Task: estimate the DFT-r2SCAN result for trigonal LiMnIrO6(11-20) [P312] (7.5 Å thin film) (remark: doubtful).
Answer: EA 6.63 eV

Q: What does DFT-PBEsol give for a neutral Te vacancy (6-fold site) in Pd2Te3 [R-3m] (35-atom cell, Pd-rich)?
A: The defect formation energy is 1.25 eV.